DFT results

We ran DFT (PBEsol) on a Ti dopant on an Al site (Ti_Al) in yttrium orthoaluminate (space group Pnma, orthorhombic) (1 in 8) and found that its net μ_spin per cell is 1 μB and its maximum local spin moment is 0.624 μB.
We ran DFT-LDA on a vanadium dopant on a Sn site (next to 4 S and 2 Se) in Sn3Nb2S6Se4 (space group P1, triclinic) (1 in 6) (remark: doubtful: the moment doesn't fit the electron count, so bands are partly filled on this k-mesh) and found that its net μ_spin per cell is 2.314 μB and its maximum local spin moment is 1.568 μB.
We ran DFT (PBEsol) on a Ni dopant on an Ag site (Ni_Ag) (site 4 of 4) in CdAg4Ge2S7 (space group Cc, monoclinic) (1 in 8) and found that its net μ_spin per cell is 1 μB and its maximum local spin moment is 0.644 μB.
We ran DFT (PBEsol) on a Hf dopant on a Cu site (Hf_Cu) in chalcopyrite copper aluminum telluride (1 in 10) (remark: doubtful: the moment doesn't fit the electron count, so bands are partly filled on this k-mesh) and found that its net μ_spin per cell is 2.499 μB and its maximum local spin moment is 0.852 μB.
We ran DFT (PBEsol) on a Co dopant on a Fe site (Co_Fe) in cesium rubidium iron fluoride (Cs2RbFeF6) (space group Fm-3m, cubic) (1 in 4) and found that its net μ_spin per cell is 19 μB and its maximum local spin moment is 4.040 μB.
We ran r2SCAN meta-GGA on O substituting for S (3-fold site) in V4AlS8 (space group F-43m) (12.5% O) (remark: doubtful) and found that its net μ_spin per cell is 4.999 μB and its maximum local spin moment is 1.393 μB.
We ran r2SCAN meta-GGA on a neutral La-on-Ag antisite (La_Ag) in barium lanthanum silver sulfide (BaLaAgS3) (space group C2/m, monoclinic) (36-atom cell) (remark: doubtful: the moment doesn't fit the electron count, so bands are partly filled on this k-mesh) and found that its net μ_spin per cell is 1 μB and its maximum local spin moment is 0.168 μB.
When an Ag dopant on an Al site (Ag_Al) (6-fold site) in theta-aluminum oxide (space group C2/m, monoclinic) (1 in 12) is calculated with PBEsol+SOC, the net μ_spin per cell is 1.995 μB, the maximum local spin moment is 0.742 μB and the maximum on-site orbital magnetic moment (absolute value) is 0.106 μB.
We ran rVV10 on a Fe dopant on a Mo site (Fe_Mo) (site 1 of 2) in MoWS3Se (space group Imm2, orthorhombic) (1 in 4) and found that its net μ_spin per cell is 2.004 μB and its maximum local spin moment is 1.869 μB.
We ran r2SCAN meta-GGA on a Bi dopant on a Te site (Bi_Te) in In2CuAgSe2Te2 (space group C2, monoclinic) (1 in 8) and found that its net μ_spin per cell is 1 μB and its maximum local spin moment is 0.220 μB.
When a neutral missing O atom (v_O) (next to 1 Fe) in barium iron oxide (Ba3FeO4) (space group R-3c, rhombohedral) (32-atom cell) is calculated with MGGAC, the net μ_spin per cell is 14.02 μB and the maximum local spin moment is 3.486 μB.
When a Ti dopant on a Cu site (Ti_Cu) in chalcopyrite copper indium sulfide (space group I-42d, tetragonal) (10% Ti) is calculated with r2SCAN+rVV10 (remark: doubtful: the moment doesn't fit the electron count, so bands are partly filled on this k-mesh), the net μ_spin per cell is 2.034 μB and the maximum local spin moment is 1.408 μB.